Simulation summary

Formula	Symmetry	Theory	Inverse range of the screening [Å⁻¹]
Ba3Sr4O7	R-3m	a fit to the RPA's screening (on r2SCAN's bands)	1.36